DFT results

| crystal | symmetry | system | functional | remark | isotropic ⁴⁷Ti hyperfine coupling a [MHz] | axial ⁴⁷Ti hyperfine coupling b (A∥ = a + 2b) [MHz] | quadrupole coupling eQVzz/h of ⁴⁷Ti [MHz] | net spin on the atom (in its Voronoi cell) [electrons] |
|---|---|---|---|---|---|---|---|---|
| rutile titania | P42/mnm, #136 | titanium vacancy, charge -3, spin 1/2, about C1 symmetry, nucleus: Ti with 6 O at 1.86 to 2.11 Å, 3.2 Å from the atom with the most spin | DD-PBE0 on HSE06 geometries | this charge is never the stable one | 0.79 | -0.15 | -14.2 | -0.001 |